Fe$_{2}$B (I4/mcm), Fe-site Ir (Ir$_{Fe}$), on 1 of 16 sublattice sites by r²SCAN → density of states within about 0.4 eV of the Fermi level 0.496 states/eV per atom, spin polarisation near the Fermi level -32.06 %, net spin moment of the cell 34.03 μB, largest spin moment on one atom 2.408 μB
BeMgSe$_{2}$ (I$\bar{4}$2d) by GGA-PBEsol → volume 21.1 Å³/atom
Zr$_{2}$ScBa$_{3}$O$_{9}$ (P$\bar{3}$m1), Ba-site K (K$_{Ba}$) (site 2 of 2), on 1 of 6 sublattice sites by TM → density of states within about 0.4 eV of the Fermi level 0.677 states/eV per atom
ordered InP$_{0.5}$Sb$_{0.5}$(110) surface (I$\bar{4}$2d), 4.4 Å thick by HISS → ionization energy 5.69 eV
InCuPd$_{4}$(100) surface (C2/m), 12.5 Å thick by r²SCAN → work function 4.40 eV
USAs (P4/nmm), neutral As interstitial, 24-atom cell by rVV10 → density of states within about 0.4 eV of the Fermi level 1.472 states/eV per atom, spin polarisation near the Fermi level 67.57 %, net spin moment of the cell 16.01 μB, largest spin moment on one atom 1.774 μB
IrFe$_{3}$ (R$\bar{3}$m), Ir-site Au (Au$_{Ir}$), on 1 of 8 sublattice sites by GGA-PBEsol → density of states within about 0.4 eV of the Fermi level 0.863 states/eV per atom, spin polarisation near the Fermi level -5.71 %, net spin moment of the cell 67.31 μB, largest spin moment on one atom 2.671 μB
NiCo(10$\bar{1}$1) surface (P$\bar{3}$m1), 4.1 Å thick by r²SCAN → work function 4.38 eV
CrMn$_{2}$CGe(100) surface (I4/mcm), 10.4 Å thick by GGA-PBEsol (remark: doubtful: differences from other cells or methods may come from unequal k-meshes, smearings or other settings) → largest spin moment on one atom 2.428 μB
Ni$_{2}$PtMo (I4/mmm) by GGA-PBEsol → elastic constant C13 220.3 GPa, elastic constant C33 330.6 GPa, elastic constant C44 155.9 GPa, Poisson's ratio (Hill average) 0.327, longitudinal speed of sound in a polycrystal 5.551 km/s, transverse speed of sound in a polycrystal 2.812 km/s
UFe2B6 (Immm), neutral Fe vacancy, 27-atom cell by LDA → density of states within about 0.4 eV of the Fermi level 0.754 states/eV per atom, net spin moment of the cell 0.000 μB, largest spin moment on one atom 0.000 μB
Zn$_{2}$HgS$_{3}$(11$\bar{2}$0) surface (R3m), 5.8 Å thick by r²SCAN → surface energy 0.38 J/m2